{"formula": "decomposition of surface-bound CH3Cl to surface-bound CH3 and chlorine adatom on Ru(0001)", "xc": "harmonic transition-state theory on RPBE//rev-vdW-DF2", "log10(k_f/s⁻¹) at 200 °C": 3.8, "log10(k_f/s⁻¹) at 300 °C": 5.4, "log10(k_f/s⁻¹) at 400 °C": 6.5, "log10 of the backward rate constant in site⁻¹ s⁻¹ at 300 °C and unit coverages": -7.8, "log10 of the reactive sticking probability at 300 °C": -10.3}
{"formula": "amorphous Si36F8O68 representing fluorosilicate glass (SiOF) with 7 at.% F", "case": "one N2 molecule, bottleneck geometry for a single cell: centre to nearest atom of the empty glass 2.49 Å, shortest guest–glass separation N···F 2.69 Å", "xc": "r2SCAN+rVV10", "remark": "not checked against measurements; the glass is a bond-switching model", "activation energy for permeation, from the gas phase to the top of the easiest path through the glass [eV]": 0.15, "diffusion barrier (highest point on the lowest-barrier path through the glass, relative to the lowest-energy site) [eV]": 0.42, "ΔE_ZPE for the barrier to permeation [eV]": 0.04}
{"formula": "aluminum nitride (AlN)", "case": "substitutional boron impurity at the nitrogen site, q = +4, B relaxed off-site to a vacancy–interstitial-like geometry, no electron–phonon scattering, defect density 1e20 cm⁻³", "xc": "PBEsol (partly with r2SCAN force constants) + T-matrix and Boltzmann transport", "remark": "the same calculation in r2SCAN missed its lab check on dopants that give free carriers; the defect's scattering is probably a little low", "average defect scattering rate of 2 THz phonons from the force-constant difference alone [ns⁻¹]": 2.2, "average defect scattering rate of 3 THz phonons from the force-constant difference alone [ns⁻¹]": 14, "average defect scattering rate of 4 THz phonons from the force-constant difference alone [ns⁻¹]": 110, "average defect scattering rate of 6 THz phonons from the force-constant difference alone [ns⁻¹]": 290, "average defect scattering rate of 8 THz phonons from the force-constant difference alone [ns⁻¹]": 260, "average defect scattering rate of 12 THz phonons from the force-constant difference alone [ns⁻¹]": 220}
{"formula": "cleavage of free YBr2⁺ into YBr and Br with the charge retained on the Br fragment", "xc": "ωB97M-V//ωB97X-D3(BJ)", "remark": "not checked against measurements", "dissociation energy (T = 0 K) [eV]": 9.35}